Calculated properties

compound & symmetry & system & theory & remark & result \\
\hline
ordered Cd0.5Zn0.5Se & P3m1 & - & r²SCAN & - & V/N 25.7 Å3/atom \\
NbW2S6 & Cm & - & PBE+D3(BJ) & doubtful & DOS within ~0.4 eV of EF 0.311 states/eV per atom \\
BaMnO3 & P6_3mc & neutral Mn_Ba, 30-site supercell, all Δμ = 0 relative to the elemental phases & GGA-PBEsol & - & formation enthalpy 5.54 eV \\
rutile MoO2 & - & (001) slab, thickness t = 8.0 Å & GGA-PBE & - & surface energy per unit area 1.24 J/m^2 \\
PbSnO2 & - & isolated sheet & GGA-PBE & doubtful & ionization potential 4.23 eV \\
BiSbS2I2 & Pmn21 & sheet, 1 layer & PBE+D3 & - & E_form -0.44 eV/atom \\
ordered Mg0.5Zn0.5O & P4/mmm & - & r²SCAN & - & maximum zone-centre phonon frequency ω_max of the modelled cell 519.0 1/cm \\
ordered Sr2Hf0.5Ti0.5NbO6 & I4/mmm & - & PBEsol+U & doubtful: it includes the strain energy of another functional's geometry & enthalpy of mixing ΔH_mix from the P4/mmm end members Sr2TiNbO6 and Sr2HfNbO6 -2.075 meV per atom \\
LaTiGe2 & Cmcm & (001) surface, 10.4 Å film & PET-OMat-S (machine-learned potential) & - & surface energy per unit area 1.16 J/m^2 \\
AlBP2 & R3m & - & PET-MAD-S 1.6+D3(BJ) (machine-learned potential) & - & maximum zone-centre phonon frequency ω_max of the modelled cell 716.4 1/cm \\
A15 Nb3Ge & Pm-3n & Sb substituting for Ge, 1 in 8 & GGA-PBEsol & - & ΔE_sub 0.09 eV \\
ordered WSe0.5Te1.5 & C2/m & - & GLLB-SC & - & theoretical smallest direct gap 1.353 eV \\